Simulation summary

VASP (PBEsol, Makov-Payne) predicts that threefold oxygen vacancy next to the dopant in Sc-doped HfO2 at Δμ(O) = −4 eV has a lattice relaxation energy for the first electron of 1.04 eV, a vertical trap depth of the first electron of 2.15 eV and a binding energy E_bind of 0.920 eV.
Our DFT code (r2SCAN, Freysoldt) gives threefold oxygen vacancy next to the dopant in Ge-doped ZrO2 at Δμ(O) = −2 eV a lattice relaxation energy for the first electron of 1.54 eV, a vertical trap depth of the first electron of 3.18 eV, a U_eff of -0.468 eV and a binding energy E_bind of 0.496 eV.
VASP (HSE06 single points, Freysoldt) gives fourfold Cl beside Sn and Al in Y2O3 at Δμ(O) = −4 eV a lattice relaxation energy for the first electron of 1.40 eV, a vertical trap depth of the first electron of 3.45 eV and a U_eff of -0.468 eV.